{"compound": "the gas-phase protolysis Rh(CH2CHCHCH2)Cp + HBr → Rh(CH2CHCHCH2)Br + CpH", "method": "ωB97X-D3(BJ)", "interatomic distance R(Rh-Br) of the newly created bond in the first product [Å]": 2.37, "Rh-Br Mayer BO (bond formed, product 1)": 0.86, "Hirshfeld stockholder charge on the first product's rhodium atom [e]": 0.31, "r(H–C) for the bond formed in the second product [Å]": 1.11, "Mayer bond order of the second product's new hydrogen–carbon bond": 0.92}